When C on Si's site next to Te on Si's site in diamond cubic Si [Fd-3m] (charge +1, spin 1/2, about C3v symmetry, nucleus: Si with 1 C at 1.92 Å and 3 Si at 2.36 to 2.41 Å, 1.92 Å from the atom with the most spin, mean of 3 alike) is calculated with r²SCAN on HSE06 geometries (remark: sensitive to the k-mesh; rough, as it's sensitive to the k-mesh; the isotropic part lacks core polarization), the Si-29 contact hyperfine constant is 23.0 MHz and the anisotropic part b of the silicon-29 hyperfine interaction (where A∥ = a + 2b) is 0.80 MHz.
We ran PBEsol on HSE06 geometries on a phosphorus substitutional on silicon paired with a germanium substitutional on silicon in β-Si3N4 (charge 0, spin 1/2, about C1 symmetry, nucleus: Si with 4 N at 1.74 Å, 4.52 Å from the atom with the most spin) (remark: this charge is never the stable one; the isotropic part lacks core polarization) and found that its Si-29 contact hyperfine constant is -19.1 MHz and its anisotropic part b of the silicon-29 hyperfine interaction (where A∥ = a + 2b) is -0.86 MHz.
We ran r²SCAN on HSE06 geometries on Mg on Si's site next to interstitial F in 4H-SiC [P63mc] (4H polytype, charge 0, spin 1/2, on the quasi-cubic site of Si, about Cs symmetry, nucleus: Si with 4 C at 1.86 to 1.93 Å and 1 Mg at 2.64 Å, 1.86 Å from the atom with the most spin) (remark: the isotropic part lacks core polarization) and found that its Si-29 contact hyperfine constant is 26.3 MHz and its anisotropic part b of the silicon-29 hyperfine interaction (where A∥ = a + 2b) is -1.13 MHz.
We ran HSE06 on the manganese interstitial in zinc-blende Si0.5Ge0.5 (an ordered alloy, charge +2, spin 5/2, about Td symmetry, nucleus: Si with 4 Ge at 2.40 Å, 6.07 Å from the atom with the most spin, mean of 12 alike) (remark: the isotropic part lacks core polarization) and found that its Si-29 contact hyperfine constant is -0.34 MHz and its anisotropic part b of the silicon-29 hyperfine interaction (where A∥ = a + 2b) is -0.16 MHz.
When Mn on Hf's site in HfSiO4 [I41/amd] (charge 0, spin 3/2, about C2v symmetry, nucleus: Si with 4 O at 1.63 to 1.64 Å, 3.68 Å from the atom with the most spin, mean of 2 alike) is calculated with r²SCAN on HSE06 geometries (remark: the isotropic part lacks core polarization), the Si-29 contact hyperfine constant is -3.92 MHz and the anisotropic part b of the silicon-29 hyperfine interaction (where A∥ = a + 2b) is -0.50 MHz.
When a magnesium substitutional on silicon paired with a germanium substitutional on silicon in low quartz (SiO2) (charge -1, spin 1/2, about C1 symmetry, nucleus: Si with 4 O at 1.61 to 1.63 Å, 3.76 Å from the atom with the most spin) is calculated with DD-PBE0 on HSE06 geometries (remark: HSE06, which gave the structure, may spread the hole too far; the isotropic part lacks core polarization), the Si-29 contact hyperfine constant is 13.6 MHz and the anisotropic part b of the silicon-29 hyperfine interaction (where A∥ = a + 2b) is -1.38 MHz.